First-principles data

[r²SCAN+D3(BJ)] Mg3O8Sn5 (space group Pm), neutral tin vacancy (VSn) (site 4 of 5), calculated in a cell of 32 atoms: mean outward relaxation of the nearest neighbours around the defect = 0.444 Å, maximum host-atom displacement Δr_max = 1.659 Å